DFT results

Compound; Symmetry; System; Theory; Remark; Result
WMoIrPt intermetallic; Pmmm; -; HISS; -; "density of states within about 0.2 eV of the Fermi level 0.357 states/eV per atom; mean Fermi velocity 6.907 10⁵ m/s"
IrRh intermetallic; R-3m; -; PBEsol; -; "resistivity from phonons at 300 K (in the basal plane) 5.052 μΩ cm; resistivity from phonons at 300 K (along c) 5.365 μΩ cm; electron-phonon coupling constant λ 0.401; electrons' mean free path at 300 K 7.652 nm"
RuPt intermetallic; P4/mmm; -; MS-PBEl; -; volume 14 Å³/atom
Zn4AsPN6; Cm; -1% biaxial strain in the (010) plane; r2SCAN; -; theoretical smallest direct gap 3.027 eV
strontium tin telluride Sr4SnTe5; I4/mmm; -1.5% uniaxial strain along [001]; HSE06; -; theoretical smallest direct gap 1.226 eV
TaAu intermetallic; Pmma; -; vdW-DF3-opt1; -; "density of states within about 0.2 eV of the Fermi level 0.732 states/eV per atom; mean Fermi velocity 4.756 10⁵ m/s"
AgCu2AuSn2; I4mm; +3.6% shear strain between [110] and [001]; HSE06; -; "density of states within about 0.2 eV of the Fermi level 0.271 states/eV per atom; energy relative to the unstrained cell 0.744 meV/atom; shear stress 0.385 GPa"
GaMoO4F; P4/nmm; -; SevenNet-0 (machine-learned potential); without LO-TO splitting; top optical phonon 943 cm-1